[TASK] interstitial H near the interface of Al2O3 on cation-terminated In0.5Ga0.5As(001), 0.1 Å into the amorphous Al2O3 from interface 1, the upper cation-terminated (001) face of In0.5Ga0.5As against Al2O3, bonded to 1 O at charge +1, bonded to 1 O at charge -1 (remark: one site in one model; the H stays a proton, with its electrons on the stack's own atoms; its depth differs with its charge; the same calculation in HSE06 missed its lab check): U_eff = E(q+1) + E(q−1) − 2E(q) at q = 0 = -0.28 eV
[LAK with a full core hole on r2SCAN geometries] amorphous In-Ga-O with In:Ga = 2:1, O atom (of a hydroxyl; neighbours In at 2.22 Å (which has 5 O), Ga at 2.22 Å (6 O), In at 2.43 Å (6 O); H at 0.971 Å; 0.97 Å from the defect) at interstitial H (charge +1; as a hydroxyl; nearest metals In at 2.6 Å, Ga at 2.6 Å, In at 2.7 Å, In at 2.8 Å and In at 3.5 Å), 1 eV broadening, energy scale calibrated to ZnO's measured peak (remark: such values missed their lab check; a learned potential made the glass): onset energy of the oxygen K-edge NEXAFS spectrum at the 0.25 Mb level = 533.10 eV, absorption-weighted mean photon energy ⟨E⟩ at the O K edge from 528 to 548 eV = 538.90 eV, O K-edge absorption peak energy (single peak) = 535.1 eV
[r²SCAN] amorphous In₂O₃, O atom (bonded to 3 In; 3.22 Å from the defect) at interstitial H (charge -1; as a hydroxyl; nearest metals In at 2.6 Å, In at 2.7 Å, In at 2.7 Å, In at 2.8 Å and In at 2.9 Å) (remark: not checked against measurements; a learned potential made the glass; it may ionize in a larger cell; metals trap two of the electrons, and in HSE06 such forms are almost never as stable as charge +1; includes a lasting rearrangement of the glass; without the cell's charged background, about 0.2 eV higher per unit of positive charge; with the core hole its sign may differ): initial-state O 1s core-level shift (CLS) from the mean O binding energy in the defect-free film = -0.88 eV, initial-state chemical shift of the O 1s XPS binding energy from the same atom's defect-free value = -0.19 eV
[GGA-PBEsol] amorphous InGaZnO4 with 6.9 OH per nm², band of the Ga-O stretch of OH bonded to Ga (the higher in wavenumber of 2 such; one mode per cell) at the reacting site before the step O-H* + TiCl4 → O-TiCl3* + HCl, 1.2 nm² cell (remark: not checked against measurements; one small patch, and a learned potential made the glass; rough, from few k-points): integrated IR absorption intensity per cell, summed over both in-plane polarisations = 71 km/mol